Simulation summary

r²SCAN+rVV10 predicts that an atomically thin sheet of rhombohedral SnPS₃ [R3̄, no. 148] (2-layer slab) has a CBM effective mass of 0.72 m0.

r2SCAN gives rhombohedral Sn₂SO₃ [R3̄m, no. 166] a CBM effective mass of 0.30 m0.

WC predicts that monoclinic GaAlBAs₃ [Cm, no. 8] (remark: doubtful) has a CBM effective mass of 0.33 m0.

PBEsol predicts that monoclinic YSc₂AlInN₅ [C2/m, no. 12] (remark: doubtful) has a CBM effective mass of 0.40 m0.

r²SCAN+SOC gives orthorhombic SrSn₂Se₃ [Pmc2₁, no. 26] a CBM effective mass of 0.19 m0.

HISS+SOC predicts that rhombohedral YHI₂ [R3m, no. 160] (remark: doubtful) has a CBM effective mass of 0.77 m0.

LAK gives CdBiAsO5 [P-1] a CBM effective mass of 1.13 m0.

r2SCAN predicts that monoclinic Pb₆S₂SeTe₃ [C2/m, no. 12] (remark: doubtful) has a CBM effective mass of 0.16 m0.

PBEsol predicts that tetragonal Li₂TlAsS₄ [I4̄2m, no. 121] has a CBM effective mass of 1.46 m0.

r²SCAN+D4 gives Tl3OAt [P63/mmc] a CBM effective mass of 0.23 m0.

PBEsol gives cubic K₄Ta₃BiO₁₂ [Im3̄m, no. 229] (remark: doubtful) a CBM effective mass of 0.27 m0.

PBEsol predicts that monoclinic AcLaTl₂Te₃Se [Pm, no. 6] has a CBM effective mass of 0.67 m0.

vdW-DF-C09 predicts that monoclinic Cd₂Si₂SbPAs₂ [C2, no. 5] has a CBM effective mass of 0.06 m0.

PBEsol gives SrSc2O4 [Cmcm] a CBM effective mass of 0.74 m0.

TASK predicts that tetragonal LaYO₂Te [I4mm, no. 107] has a CBM effective mass of 8.75 m0.

LDA gives orthorhombic IrPTe [Pca2₁, no. 29] a CBM effective mass of 0.60 m0.

When AlAs (zinc blende, F-43m) is measured, the electron mass is 0.71 m_e (density-of-states). LDA predicts that wurtzite aluminum arsenide [P6₃mc, no. 186] (remark: doubtful) has a CBM effective mass of 0.29 m0.

PBEsol predicts that Ba3Zr2O7 [I4/mmm] has a CBM effective mass of 0.51 m0.

rVV10 predicts that a sheet of InGaSe2 [Pmma] (1 layer) has a CBM effective mass of 0.16 m0.

PBEsol predicts that orthorhombic Zn₂GaPN₄ [Pmn2₁, no. 31] has a CBM effective mass of 0.29 m0.

r2SCAN gives Zn4Si3GeO12 [R3] a CBM effective mass of 0.32 m0.

r2SCAN gives tetragonal K₂ZrCl₄Br₂ [I4/m, no. 87] (remark: doubtful) a CBM effective mass of 2.25 m0.

HSE12 gives an atomically thin sheet of monoclinic ThSe₂Cl₂ [C2/m, no. 12] (layer number N = 1) a CBM effective mass of 1.35 m0.

GLLB-SC predicts that an atomically thin sheet of monoclinic LiH₂N [C2/c, no. 15] (3-layer slab) has a CBM effective mass of 0.64 m0.